DFT results

Ga2Al3Sb5 [Cm], (11-20) surface, 6.5 Å film | DFT-HSE06 | VBM depth below vacuum: 5.2 eV
beta-Ge3N4(0001) surface [P6_3/m], 7.7 Å slab | DFT (LDA) | VBM depth below vacuum: 6.2 eV